Calculated properties

Compound, Symmetry, Theory, Bulk modulus [GPa]
RbIrS2, #164, DFT-LDA, 89